Computed values

F/Al(110) at a coverage of 13.3 atoms/nm², recoil ejection of AlF from the surface, collective kick of the AlF unit (shared ligands in) along the surface normal, outward, 1 Al–Al, 5 Al–F and 1 F–Al bonds to the surface, Al at −2.37 Å relative to the highest atom, 0.90 nm² cell, 0 K; r²SCAN (remark: this method missed its lab check on differences between elements' cohesive energies); energy to remove a neutral AlF fragment to infinity without any relaxation 8.13 eV
initially bare monoclinic HfO2(-111), then modified (added HF: 3.1 per nm²), recoil ejection of HfF from the surface, kick along the outward normal to the group HfF as a whole, which has 5 Hf-O bonds to the surface and whose Hf lies 2.23 Å below the highest atom, 1.31 nm² cell at 0 K; HSE06 on r2SCAN geometries (remark: not checked against measurements); energy to remove a neutral HfF fragment to infinity without any relaxation 20.11 eV